First-principles data

| formula | system | method | remark | result |
|---|---|---|---|---|
| gas-phase dissociative ionization e⁻ + InBr3(thf) → InBr3⁺ + THF + 2 e⁻ | thf: tetrahydrofuran | ωB97M-V//ωB97X-D3(BJ) | not checked against measurements | E<sub>th</sub> (thermochemical, 0 K) 11.31 eV |
| monoclinic (P21/c) ZrO2 with La on 3.12% of the cation sites, Gd on 3.12% of the cation sites and compensating vacancies on 1.56% of the O sites | stress-free, one quasi-random Zr30LaGdO63 cell | HSE06 on r2SCAN+rVV10 geometries | not checked against measurements; 4f levels left out | calculated band gap (counting any defect levels) 4.9 eV |
| HCHO on the (211) surface of rhodium | - | RPBE//rev-vdW-DF2 | the same calculation in rev-vdW-DF2 missed its lab check on binding energies | ΔG<sub>ads</sub> (harmonic approximation, 200 °C, 10 Pa) 0.39 eV; ΔG<sub>ads</sub> (harmonic approximation, 300 °C, 10 Pa) 0.64 eV; ΔG<sub>ads</sub> (harmonic approximation, 400 °C, 10 Pa) 0.88 eV |
| amorphous In-Zn mixed oxide with a molar In-to-Zn ratio of 1:5 | O atom (neighbours Zn at 1.89 Å (which has 4 O), Zn at 1.93 Å (4 O), In at 2.09 Å (5 O); 3.3 Å from the defect) at an O vacancy (charge +1; the missing O was bonded to 3 In; nearest metals In at 2.0 Å, In at 2.0 Å, In at 2.2 Å, Zn at 3.2 Å and Zn at 3.2 Å) | LAK on r2SCAN geometries | a learned potential made the glass; it may ionize in a larger cell; this form is never the stable one in HSE06 | s contribution to the local spin moment in the PAW sphere 0.004 electrons; p-orbital spin population in the atom's PAW sphere 0.058 electrons |